At the GAM level, A15 vanadium-gallium (Pm-3n) (remark: without LO-TO splitting) shows a highest zone-center phonon of 303 cm⁻¹.